When a sheet of WReTe4 (P-1) (2 layers) is calculated with r2SCAN+D3(BJ), the workfunction is 4.49 eV.
We ran optPBE-vdW on a (010) slab of suredaite (PbSnS3) (film thickness 7.8 Å) and found that its valence band maximum below the vacuum level is 6.21 eV.
When the B3 N1 Ti3(001) surface (Cmcm) (film thickness 7.5 Å) is calculated with PBEsol, the theoretical band gap E_g is 0.00 eV.
When a (110) slab of rubidium magnesium cadmium fluoride Rb2MgCdF6 (Fm-3m) (film thickness 11.9 Å) is calculated with r2SCAN, the valence band maximum below the vacuum level is 7.26 eV.
When Co substituting for Ni in Ba2IrNiO6 (Fm-3m) (1 in 4) is calculated with r2SCAN, the unit-cell parameter a is 8.044 angstrom, the mean distance between the dopant and its 6 nearest neighbours is 2.049 angstrom and the lattice volume change on a per-atom basis is -0.111 %.
When a (100) film of HfRhSi (about 13 Å thick, with Nb for the outermost Hf) is calculated with HSE06, the net magnetization is 0.06 μB per atom.
We ran HISS on a film with its surfaces parallel to the (110) planes of Al2 Bi1 Sb1 (film thickness ~9 Å) and found that its valence band maximum below the vacuum level is 5.16 eV.
When a substitutional Br impurity at the I site in I1 Mo3 S3 (R-3) (sublattice concentration 1/4) is calculated with PBEsol, the mean density of states in a window of roughly ±0.4 eV centred on E_F is 0.472 states/eV per atom.
When a neutral C-on-Ge antisite defect (site 4 of 4) in C2 Ge7 Sn1 (I-4m2) (supercell of 50 atoms) is calculated with r2SCAN, the mean density of states in a window of roughly ±0.4 eV centred on E_F is 0.214 states/eV per atom.
When the neutral C vacancy (site 1 of 2) in a sheet of B2 C8 N8 Zn1 (supercell of 19 atoms) is calculated with r2SCAN (remark: doubtful), the valence band maximum below the vacuum level is 9.53 eV.
We ran HSE06 on the neutral Mg vacancy (next to 4 Mg and 12 Zn) in intermetallic Mg3RuZn8 (P3m1) (36-atom host supercell, chemical potentials taken from the elemental phases) (remark: doubtful: it includes the strain energy of another functional's geometry) and found that its E_f is 1.40 eV.
We ran HSE06 on the intermetallic CrIr(101) surface (P4/mmm) (film thickness 4.3 Å) and found that its theoretical band gap E_g is 0.00 eV.
We ran r2SCAN on intermetallic Y3Pd2Sn3 (P-62m) and found that its unit-cell parameter a is 7.599 angstrom, its length of lattice vector c is 3.770 angstrom, its ρ is 7.360 g cm⁻³, its mean nearest-neighbor separation is 2.922 angstrom and its shortest interatomic distance is 2.878 angstrom.
We ran PBEsol on intermetallic CeAu4Zn2 (I4/mmm) and found that its net magnetization is 0.08 μB per atom.
We ran PBEsol on Ir3Cu (C2/m) and found that its mean density of states in a window of roughly ±0.4 eV centred on E_F is 0.915 states/eV per atom.
When C1 Ge1 Si8 Sn6 (Cm) is calculated with r2SCAN, the mean density of states in a window of roughly ±0.4 eV centred on E_F is 0.087 states/eV per atom and the energy of mixing ΔE_mix (reference states: Si4GeSn3 and Si4CSn3, both in space group P3m1) is -3.831 meV atom⁻¹.
We ran PBEsol on a substitutional Zn impurity at the Ga site in As1 Ga1 In1 Sb1 (P3m1) (sublattice concentration 1/9) and found that its unit-cell parameter a is 4.289 angstrom, its length of lattice vector c is 7.101 angstrom, its mean distance between the dopant and its 4 nearest neighbours is 2.563 angstrom and its lattice volume change on a per-atom basis is -0.538 %.
We ran HSE06 on VMoAs4 (Cm) and found that its mean density of states in a window of roughly ±0.4 eV centred on E_F is 0.311 states/eV per atom.
When intermetallic SrZnGa2 (Cmcm) is calculated with optPBE-vdW (remark: doubtful: it includes the strain energy of another functional's geometry), the enthalpy of formation is -0.36 eV atom⁻¹.
We ran optB86b-vdW on a substitutional Ge impurity at the N site (site 3 of 4) in In3 N2 P1 (P1) (sublattice concentration 1/8) (remark: doubtful) and found that its total magnetization of the cell is 0.216 μ_B and its highest spin moment of any atom is 0.063 μ_B.
We ran r2SCAN on the tantalum niobium carbide Ta3Nb5C4 (P3m1) and found that its mean density of states in a window of roughly ±0.4 eV centred on E_F is 0.329 states/eV per atom.
We ran r2SCAN on a substitutional Mg impurity at the Ge site in D019 Mn3Ge (sublattice concentration 1/6) and found that its substitution energy is 1.58 eV.
We ran LDA on the (110) surface of La3InGe (Fmmm) (11.6 Å film) (remark: doubtful: it includes the strain energy of another functional's geometry) and found that its γ_surf is 1.16 J/m².
We ran BEEF-vdW on the neutral Sn vacancy (site 1 of 6) in Ge9 Si1 Sn6 (Cm) (supercell of 32 atoms) and found that its mean density of states in a window of roughly ±0.4 eV centred on E_F is 0.217 states/eV per atom.